Crystal  Symmetry  Case  Functional  Remark  Average electron effective mass [m0]
YAuSnS$_{3}$  #63  (001) plane strained biaxially by -0.75%  r2SCAN meta-GGA  doubtful  0.37
MgZn$_{2}$Cl$_{6}$  #12  (001) plane strained biaxially by -2.25%  r2SCAN meta-GGA  doubtful  0.46
monoclinic ZnWO$_{4}$  -  10 GPa  DFT (PBEsol)  -  1.39
delafossite AgInO$_{2}$  -  shear strain of +2.4% between the [11$\bar{2}$0] and [0001] directions  r2SCAN meta-GGA  -  0.31
C$_{6}$H$_{4}$N$_{2}$Se  #14  1.5 GPa  rev-vdW-DF2  -  2.59
PbZn$_{4}$Se$_{5}$  #119  -  DFT (PBEsol)  -  0.40
Ba2HfSe4  P21/m  -  HSE06 hybrid DFT  -  0.61
ordered Sn$_{0.5}$Si$_{2.5}$N$_{4}$  #216  -  r2SCAN meta-GGA  -  0.46